Within r2SCAN+rVV10, intermetallic RaBaPt (space group R3m) is found to have an interlayer sliding barrier of 0.80 meV/Å^2 and an interlayer sliding barrier (at the harder gap if there are two) of 0.80 meV/Å^2.
sodium copper aluminum silicide (Na2CuAl3Si3) (space group Imm2) was studied in DFT (r2SCAN), where its bulk modulus equals 53 GPa.
bismuth chloride (BiCl3) (space group P63/mmc) was studied in r2SCAN+D4, where its net magnetic moment μ equals 0.00 μB/atom.
Within DFT (r2SCAN), a (10-10) slab of aluminum tantalum nitride (AlTa3N4) (space group P63/mmc) is found to have a specific surface energy of 2.68 J/m^2.
RbKCuVSe4 (space group C2) was studied in hybrid DFT (HSE06), where its calculated bandgap energy equals 1.68 eV.
CsTi9AlSn2Bi4 (space group P-6m2) was studied in r2SCAN+rVV10, where its cell volume per atom equals 24.1 Å3/atom.
Within hybrid DFT (HSE06), Cu2HgSnTeS3 (space group Cm) is found to have a net magnetic moment μ of 0.00 μB/atom.
A (221) slab of lithium aluminum phosphide (Li3AlP2) (space group Cmce) was studied in r2SCAN+rVV10, where its IP equals 4.08 eV.
Within DFT (r2SCAN), Rb2Ti(IO3)6 (space group R-3) is found to have a net magnetic moment μ of 0.00 μB/atom.
Within hybrid DFT (HSE06), calcium nickel oxide (Ca4NiO6) (space group R-3c) is found to have a calculated bandgap energy of 3.04 eV.
Within r2SCAN+rVV10, K3Al2H6F3 (space group P63/m) is found to have a bulk modulus of 8 GPa.
lithium titanium boride (Li5Ti10B24) (space group P6/mmm) was studied in DFT (r2SCAN), where its net magnetic moment μ equals 0.00 μB/atom.